First-principles data

[r2SCAN with HSE06 band edges] BeAg2SiS4 (space group I-4, No. 82), V_Si defect (remark: further charges may be stable): N_unpaired (q = +2) = 0.00, N_unpaired (q = +1) = 1, N_unpaired (q = 0) = 0.00, N_unpaired (q = -2) = 2, N_unpaired (q = -3) = 1, N_unpaired (q = -4) = 0.00